DFT results

compound; space group; system; functional; remark; mean Fermi velocity [10⁵ m/s]
β-IrTi; No. 221; at 8 GPa; DFT-HSE06; doubtful; 7.196
PtCu3; Pm-3m; -; LDA (VWN); doubtful; 5.053
B11 AgTi; No. 129; +0.8% uniaxial strain along [110]; DFT-r2SCAN; doubtful; 4.222
L1₂-ordered AgPt3; -; +2.25% uniaxial strain along [111], other dimensions held; M11-L; -; 4.306